Computed values

According to PET-OMAD-S (machine-learned potential), La2AgZnSb4 (space group P-4m2, #115) (remark: without LO-TO splitting) has a highest zone-center phonon frequency of 153 cm-1.